Crystal; Space group; System; Functional; E_vac − E_F [eV]; measured
Zr5GaSn3; P63/mcm; (0001) surface; DFT-PBEsol; 3.58; -
Pd17In4Se4; I4/m; (120) surface; DFT-r2SCAN; 4.69; -
Al; P63/mmc; (0001) surface; DFT-r2SCAN; 4.20; Al (phase not stated): work function 4.3 eV (very clean surface, typical value)
NbPt2; Immm; (015) surface; DFT-r2SCAN; 4.89; -